DFT results

| compound | symmetry | case | functional | remark | result |
|---|---|---|---|---|---|
| Sr2DyNbO6 | P2_1/c | neutral niobium monovacancy, Nb-rich | r2SCAN | - | unrelaxed formation energy 19.20 eV; change of net moment without 4f moments 1 μB |
| YScO3 | P6_3cm | (11-20) facet, terminated by Sc3O6 over Y6O6, from the bulk band edges | r2SCAN | - | electron affinity 2.16 eV |
| Mg4CdS5 | I-4m2 | self-trapped hole | r2SCAN | - | trapping energy 0.08 eV; level above valence band 0.54 eV; distortion energy 0.46 eV |
| URh2Ge2 | I4/mmm | (001) facet, terminated by half a layer of U over Ge | r2SCAN | - | tensile surface stress averaged over directions 1.4 N/m |
| fluorite-type ThO2 | - | neutral oxygen monovacancy, net charge 0 | HSE06 | this method missed its lab check | formation energy (against half a free O2 molecule) 6.95 eV |
| monoclinic PrSc3(BO3)4 | - | (10-2) facet, terminated by half a layer of B4O12 over PrSc3, from the bulk band edges | r2SCAN | 4f levels left out | electron affinity 2.67 eV |
| GeO2 | - | F migration by the interstitial mechanism, rutile, charge -1 | RPA+ on r²SCAN's orbitals | this method missed its lab check | migration barrier (along [0 0 1]) 0.07 eV |
| orthorhombic SiP | Cmc21 | (001) surface, ending in P over 2 P, from the bulk band edges | HSE06 | - | ionization potential 5.72 eV |
| Zr5Al3C | P6_3/mcm | (0001) facet, terminated by 2 Zr (out of Zr2C) over Zr3Al3 | r2SCAN | - | work function 3.12 eV |
| InGaZnO4 | P2/m | tin–aluminum complex (Sn_In–Al_Zn), alloy in an ordered configuration | PBE0 | - | binding energy (positive if they attract) (Al_Zn(+1) + Sn_In(+1) → Al_Zn–Sn_In(+2)) -0.33 eV |
| Ca2PdO4 | Pbam | lanthanum dopant on a calcium site | DD-RSH-CAM | further charges may be stable | transition level above valence band (+1/0) 2.13 eV; transition level below conduction band (+1/0) 1.39 eV |
| Co2NbGa | Fm-3m | (111) facet, terminated by half a layer of Ga over Co | r2SCAN | - | tensile surface stress averaged over directions 1.5 N/m |
| Ba2Mn3Sb2O2 | I4/mmm | neutral oxygen monovacancy, O-rich | r2SCAN | - | formation energy 4.82 eV |
| romarchite (SnO) | - | sodium–potassium complex (Na_Sn–K_Sn) | HSE06 | - | binding energy (positive if they attract) (Fermi level at the valence band's top) -0.16 eV; binding energy (positive if they attract) (Fermi level at mid-gap) -0.16 eV; binding energy (positive if they attract) (Fermi level at the conduction band's bottom) -0.16 eV; binding energy (positive if they attract) (between neutral defects) -0.16 eV |
| tetragonal Sr2MgMoO6 | - | manganese dopant on a magnesium site | r²SCAN with HSE06 band edges | - | transition level above valence band (+2/+1) 2.91 eV; transition level below conduction band (+2/+1) 0.63 eV; transition level above valence band (+1/0) 2.99 eV; transition level below conduction band (+1/0) 0.55 eV |
| Ti3GeO8 | C222 | germanium self-interstitial | r²SCAN with HSE06 band edges | further charges may be stable | emission width at 300 K (hole capture at charge +3) 0.66 eV |